Simulation summary

| crystal | symmetry | method | reflectivity (450 nm) [%] | reflectivity (550 nm) [%] | reflectivity (633 nm) [%] | reflectivity (650 nm) [%] |
|---|---|---|---|---|---|---|
| Y2HfAlN | P4/mmm | r2SCAN meta-GGA | 54 | 52 | 54 | 54 |